HSE06 predicts that H in an interstitial position in Mg2V2O7 (space group P-1) has a transition level above valence band (+1/0) of 2.55 eV, a transition level below conduction band (+1/0) of 1.92 eV, a transition level above valence band (0/-1) of 3.28 eV and a transition level below conduction band (0/-1) of 1.19 eV.

r2SCAN gives a random alloy of Lu0.375Bi0.625VO4 (space group I41/amd) a volume of 13.7 Å³ per atom.

r2SCAN with HSE06 band edges predicts that O replacing N in YWN3 (space group C2/c) (frac. coords [0.13, 0.24, 0.15], Wyckoff symbol 8f) (remark: further charges may be stable) has a zero phonon line (hole capture at charge 0) of 2.74 eV, a relaxation energy (hole capture at charge 0) of 0.33 eV, a mean phonon energy (hole capture at charge 0) of 85 meV, a lower bound on the Huang Rhys factor (hole capture at charge 0) of 3.8, a classical barrier to nonradiative capture (hole capture at charge 0) of 4.47 eV and an emission peak if radiative (hole capture at charge 0) of 2.42 eV.

r2SCAN predicts that the (01-18) surface plane of Ca4Ag3Bi (space group R-3m) (top layer Ag, then Ca) has a surface energy of 0.60 J/m².

r2SCAN predicts that the (10-11) surface plane of NiAs-type NbS (top layer half a layer of Nb, then S) has an outer atoms move out from slab middle (Nb) of -0.26 Å.

r2SCAN+rVV10 gives YGaTe3 (space group Ama2) an exfoliation energy of 10.6 meV/Å², an exfoliation energy of 32 meV/atom, an exfoliation energy from a better stacking of 15.0 meV/Å² and a layer ionisation energy of 5.55 eV.

RPA+ on r2SCAN's orbitals gives B(i) diffusion in wurtzite AlN (charge state +3) (remark: this method missed its lab check) a migration barrier (within the (0 0 1) plane) of 1.17 eV.

r2SCAN+rVV10 predicts that Cs2O (space group R-3m) has an exfoliation energy of 12.2 meV/Å², an exfoliation energy of 60 meV/atom, a layer ionisation energy of 1.82 eV and a layer electron affinity of 0.83 eV.

r2SCAN predicts that Mn2Al3 (space group P4_132) has a volume of 14.0 Å³ per atom.

r2SCAN predicts that the (100) surface of Rh2CuGa (space group Fm-3m) (ending in CuGa over 2 Rh and, on the other side, ending in 2 Rh over CuGa) has a mean surface energy of 2.27 J/m² and a mean tensile surface stress averaged over directions of 1.3 N/m.

r2SCAN with HSE06 band edges gives Si replacing B in fluoborite (Mg3(BO3)F3) (Δμ at the growth limit of lowest defect ΔH_f) a formation energy with Fermi level at valence band top (charge +1) of -2.12 eV, a formation energy with Fermi level at valence band top (charge 0) of 1.95 eV and a formation energy with Fermi level at valence band top (charge -1) of 6.63 eV.

r2SCAN+rVV10 with HSE06 band edges predicts that Se on Bi's site in Bi2Se2S (space group R3m) (site 3a at 0 0 0) (remark: further charges may be stable) has a transition level above valence band (+1/-1) of 0.57 eV and a transition level below conduction band (+1/-1) of 0.54 eV.